compound  symmetry  case  functional  result
hexagonal La-Co-Al compound LaCo4Al  P-6m2, hexagonal  zinc-on-aluminum substitution (Zn_{Al}), 1 out of 6  HSE06  density of states N(E) averaged over approximately E_F ± 0.4 eV 0.359 states/eV per atom; degree of spin polarisation around E_F 4.80 %; total spin magnetic moment of the cell 39.7 μ_B; maximum site-projected spin moment 2.157 μ_B
monoclinic Fe-Pd-Al compound Fe2Pd8Al  C2/m, monoclinic  -  PBEsol  softest optical mode frequency at q = 0 (negative if unstable) 77.05 1/cm